At the r2SCAN level, CoAl7Ir8 in No. 139 (close pair) shows a minimum Co–Co separation of 2.965 Å.

According to r2SCAN, CoCr7 in No. 229 (far pair) (remark: doubtful) has a minimum Co–Co separation of 5.065 Å.